| Compound | Space group | System | Theory | Remark | Result | experimental value |
|---|---|---|---|---|---|---|
| ordered Sr$_{0.5}$Ca$_{0.5}$N$_{2}$ | C2, No. 5 | +2% strain along [010], no Poisson relaxation | optB88-vdW | - | DOS within ~0.2 eV of E$_{F}$ 0.464 states/eV per atom | - |
| 1T-NbTe$_{2}$ | P$\bar{3}$m1, No. 164 | under uniaxial strain of +0.75% in the [11$\bar{2}$0] direction | rVV10 | - | DOS within ~0.2 eV of E$_{F}$ 0.724 states/eV per atom; average Fermi velocity 4.046 10⁵ m/s; strain-induced change in total energy 0.385 meV per atom; stress along the uniaxial loading direction (positive for tension) 0.589 GPa | - |
| CaLi2 | Fd-3m | - | DFT-HSE06 | - | DOS within ~0.2 eV of E$_{F}$ 0.653 states/eV per atom | - |
| Sr2Ge3Al5 | P-4m2 | - | HISS | doubtful | DOS within ~0.2 eV of E$_{F}$ 0.311 states/eV per atom | - |
| BaCa$_{2}$Ag | P4/mmm, No. 123 | - | DFT (LDA) | - | DOS within ~0.2 eV of E$_{F}$ 1.148 states/eV per atom; average Fermi velocity 2.743 10⁵ m/s | - |
| Mg$_{3}$Sc$_{4}$Ta | P4/mmm, No. 123 | - | r²SCAN+rVV10+SOC | - | DOS within ~0.2 eV of E$_{F}$ 0.958 states/eV per atom | - |
| ordered InP$_{0.25}$Sb$_{0.75}$ | R3m, No. 160 | (0001) in-plane biaxial strain of -1.5% | DFT-r2SCAN | - | DOS within ~0.2 eV of E$_{F}$ 0.035 states/eV per atom; strain-induced change in total energy 4.649 meV per atom; mean biaxial stress (tension positive) -1.550 GPa | - |
| MgRhZn | I4mm, No. 107 | - | rSCAN | - | DOS within ~0.2 eV of E$_{F}$ 0.252 states/eV per atom; average Fermi velocity 7.803 10⁵ m/s | - |
| CsKHgF$_{6}$ | P3m1, No. 156 | - | DFT-r2SCAN | doubtful: the average over energy may be far from the value at the Fermi level itself, and can even change the other way | DOS within ~0.2 eV of E$_{F}$ 1.014 states/eV per atom | - |
| Ni$_{2}$In$_{3}$ | P$\bar{3}$m1, No. 164 | +2% equibiaxial strain in (11$\bar{2}$0), other strain components zero | WC | - | DOS within ~0.2 eV of E$_{F}$ 0.347 states/eV per atom | - |
| CaCo$_{2}$SiPb | I4mm, No. 107 | - | BEEF-vdW | - | DOS within ~0.2 eV of E$_{F}$ 0.462 states/eV per atom | - |
| B2 CoFe | Pm-3m | -3% biaxial strain in the (111) plane | DFT (LDA) | - | DOS within ~0.2 eV of E$_{F}$ 0.958 states/eV per atom; average Fermi velocity 3.098 10⁵ m/s; spin polarization around the Fermi energy -63.58 %; largest local magnetic moment (spin contribution) 2.506 μ_B; strain-induced change in total energy 33.94 meV per atom; mean biaxial stress (tension positive) -16.57 GPa | unstrained Fe0.5Co0.5 (B2, Pm-3m): ordered moment = 3 μB (for Fe, ordered alloy, approximate value, polarised neutron diffraction) |
| Sc2WB6 | P6/mmm | - | LDA (VWN) | - | DOS within ~0.2 eV of E$_{F}$ 0.119 states/eV per atom | - |
| ZnCuP | P$\bar{6}$2m, No. 189 | - | r²SCAN+rVV10 | - | DOS within ~0.2 eV of E$_{F}$ 0.269 states/eV per atom | - |
| IrRuCuAl | F$\bar{4}$3m, No. 216 | - | SCAN | - | DOS within ~0.2 eV of E$_{F}$ 1.063 states/eV per atom; average Fermi velocity 3.615 10⁵ m/s | - |
| Mg$_{3}$Ir$_{2}$RhAl$_{3}$ | P$\bar{6}$2m, No. 189 | - | HSE12s+SOC | - | DOS within ~0.2 eV of E$_{F}$ 0.313 states/eV per atom | - |
| Sc$_{3}$SiC | Pm$\bar{3}$m, No. 221 | - | DFT-r2SCAN | - | DOS within ~0.2 eV of E$_{F}$ 0.445 states/eV per atom | - |
| Au$_{3}$In | P6$_{3}$/mmc, No. 194 | - | DFT-PBEsol | - | DOS within ~0.2 eV of E$_{F}$ 0.331 states/eV per atom | - |
| HfIrAu2 | P4/mmm | - | rev-vdW-DF2 | - | DOS within ~0.2 eV of E$_{F}$ 0.721 states/eV per atom; average Fermi velocity 3.291 10⁵ m/s | - |
| AuFeO$_{2}$ | R$\bar{3}$m, No. 166 | - | DFT-r2SCAN | - | DOS within ~0.2 eV of E$_{F}$ 0.222 states/eV per atom; average Fermi velocity 1.704 10⁵ m/s; spin polarization around the Fermi energy -50.59 %; largest local magnetic moment (spin contribution) 4.038 μ_B | - |
| Cu$_{2}$Ag$_{3}$ | Immm, No. 71 | - | DFT (LDA) | - | DOS within ~0.2 eV of E$_{F}$ 0.250 states/eV per atom | - |
| SrZn$_{2}$Ga$_{3}$ | P6/mmm, No. 191 | - | DFT-r2SCAN | - | DOS within ~0.2 eV of E$_{F}$ 0.318 states/eV per atom; Drude plasma energy ħω_p averaged over directions 7.301 eV; Drude ħω_p (ab-plane component) 7.295 eV; ω$_{p}$ ∥ c 7.314 eV; orientationally averaged ρλ figure of merit 10.48 10⁻¹⁶ Ω m²; ρλ perpendicular to the c-axis 10.38 10⁻¹⁶ Ω m² | - |
| ordered Mo$_{0.5}$W$_{1.5}$Ta | Cmm2, No. 35 | - | WC | - | DOS within ~0.2 eV of E$_{F}$ 0.520 states/eV per atom | - |
| Ca2PdPtN2 | Pmmm | - | mBEEF | - | DOS within ~0.2 eV of E$_{F}$ 0.367 states/eV per atom | - |